Calculated properties

RPBE//r2SCAN+rVV10 run on GaN(0001)-(2×2)-Ga_ad, clean surface, neutral Sb atom on N's site, 1.05 nm² supercell (remark: r2SCAN+rVV10 missed its lab check; includes a rearrangement of the surface) finished: segregation energy from layer 6 to layer 4, negative if favorable = -0.80 eV
PBEsol on HSE06 geometries run on hexagonal La2O3 [P-3m1], Ge on La's site next to interstitial O, charge +2, spin 1/2, about C1 symmetry, nucleus: La with 7 O at 2.34 to 2.81 Å, 4.78 Å from the atom with the most spin (remark: the isotropic part lacks core polarization) finished: isotropic hyperfine constant a_iso of ¹³⁹La = 9.68 MHz, lanthanum-139 axial hyperfine parameter b (with A∥ = a + 2b) = 3.22 MHz
optB86b-vdW on r2SCAN geometries run on AlRu [Pm-3m], Hf diffusing by the vacancy mechanism, from Hf_Ru plus V_Ru, ground-state pair has Hf moved to the Al sublattice, rich-limit chemical potentials from the elements or vanishing vacancy formation energy, competing compounds neglected (remark: the same calculation in r2SCAN missed its lab check; an upper bound; diffusion in real samples may be far faster) finished: Ea for diffusion, equilibrium cv, Ru-rich = 3.81 eV, Ea for diffusion, equilibrium cv, Al-rich = 2.55 eV
r2SCAN with half a core hole run on amorphous Ga-Zn oxide (Ga:Zn = 2:1), O atom (neighbours Ga at 1.82 Å (which has 4 O), Ga at 1.91 Å (4 O), Ga at 1.92 Å (4 O); 1.72 Å from the defect) at an O vacancy (charge +2; the missing O was bonded to 2 Ga and 1 Zn; nearest metals Ga at 1.8 Å, Zn at 2.3 Å, Ga at 2.4 Å, Ga at 3.1 Å and Ga at 3.1 Å), 1 eV broadening, energy scale calibrated to ZnO's measured peak (remark: not checked against measurements; a learned potential made the glass) finished: peak photoabsorption cross section in the single-peaked O K-edge spectrum = 1.43 Mb